Simulation summary

Within DFT (PBE), As$_{2}$Cl$_{2}$PtZr in No. 10 (under an applied pressure of 6 GPa) is found to have a density of states within about 0.2 eV of the Fermi energy of 0.349 states/eV per atom. Within vdW-DF-C09, IrO2 in P42/mnm (-1.5% biaxial strain in the (001) plane) is found to have a density of states within about 0.2 eV of the Fermi energy of 0.456 states/eV per atom, a strain energy of 7.356 meV per atom and an average in-plane stress (tensile positive) of -7.734 GPa. AuTe2I in Pmma (+3% biaxial strain in the (010) plane, other dimensions held) was studied in PBE+D3(BJ) (remark: doubtful), where its density of states within about 0.2 eV of the Fermi energy equals 0.127 states/eV per atom. NiPdSi in No. 38 was studied in revPBE, where its density of states within about 0.2 eV of the Fermi energy equals 0.257 states/eV per atom. Within LDA+SOC, YGa2 in P6/mmm is found to have a density of states within about 0.2 eV of the Fermi energy of 0.419 states/eV per atom and a mean magnitude of the group velocity on the Fermi surface of 6.367 10⁵ m/s. Co$_{3}$GeSi$_{2}$ in No. 65 (under biaxial strain of +2% in the (010) plane, other dimensions fixed) was studied in vdW-DF, where its density of states within about 0.2 eV of the Fermi energy equals 0.849 states/eV per atom, its spin polarisation near the Fermi level equals -53.45 % and its largest atomic spin magnetic moment equals 0.613 Bohr magnetons. SnTe$_{4}$Ti in No. 10 (under an applied pressure of 4 GPa) was studied in PBE+D3(BJ), where its density of states within about 0.2 eV of the Fermi energy equals 0.539 states/eV per atom. nickeline (nickel monoarsenide) in No. 194 was studied in DFT (LDA), where its density of states within about 0.2 eV of the Fermi energy equals 0.601 states/eV per atom.